Calculated properties

Q: What does r2SCAN meta-GGA give for hexagonal ordered InTe0.5Se0.5 in P-6m2, No. 187?
A: The shear modulus G is 11 GPa and the Young modulus is 26 GPa.

Task: estimate the r2SCAN meta-GGA result for orthorhombic CuO2Pt in Pmmm, No. 47.
Answer: ΔHf -0.61 eV per atom

Q: What does HSE06 hybrid DFT give for rhombohedral Ca3NaO6Ru in R-3c, No. 167 (temperature: 300)?
A: The relative contribution of four-phonon processes to the scattering of heat-carrying modes at 300 K, from the Boltzmann transport equation with HSE06 is 8.0 % and the κ-weighted median phonon MFP (HSE06, BTE, 300 K) is 21.4 nm.

Task: estimate the r2SCAN meta-GGA result for the (001) surface plane of tetragonal Ba3O7Ti2 in I4/mmm, No. 139.
Answer: VBM depth below vacuum 3.35 eV